According to HSE06, the (10-10) surface of Ca3PtGa3Sn2 (P-62m) (18.7 Å film) has a work function Φ of 3.40 eV. At the r2SCAN level, a (112̄0)-oriented surface of Mn₂ZnC (R3m, rhombohedral) (thickness t = 8.4 Å) (remark: doubtful) shows a work function Φ of 4.09 eV. According to r2SCAN, a (110)-oriented surface of Ta₃As (I4̄, tetragonal) (thickness t = 14.5 Å) has a work function Φ of 3.70 eV. According to AM05, the (100) surface of Fe4Pd4Ni5 (I4/m) (4.7 Å film) has a work function Φ of 4.28 eV. At the TASK level, a (001)-oriented surface of La₂NiAu₂ (C2/m, monoclinic) (thickness t = 10.5 Å) shows a work function Φ of 2.10 eV. According to HSE06, a (101̄0)-oriented surface of TaNbN (P3̄m1, trigonal) (thickness t = 10.7 Å) has a work function Φ of 3.79 eV. At the HSE06 level, a (010)-oriented surface of VMoO₅ (Cm, monoclinic) (thickness t = 5.6 Å) shows a work function Φ of 5.54 eV. At the r2SCAN level, a (112̄0)-oriented surface of Rh₃Co₄ (R3̄m, rhombohedral) (thickness t = 3.9 Å) shows a work function Φ of 4.41 eV.